With DD-r2SCANH with spin-orbit coupling, we obtain for Ca2BeI6 [Cm, No. 8] a computed band gap of 4.63 eV. Calculations on FrAlSi2O6 [C2221, No. 20] with r2SCAN yield a formation energy of -3.01 eV/atom. With r2SCAN, we obtain for TaWB2 [Amm2, No. 38] a volume of 10.8 Å³/atom. Calculations on Cu5Te3Se2 [Pmmn, No. 59] with r2SCAN+rVV10 yield a density of 6.73 g/cm³, an energy above competing phases of 33 meV/atom, a cohesive energy of 3.44 eV/atom and a states at Fermi level of 0.27 per eV per atom.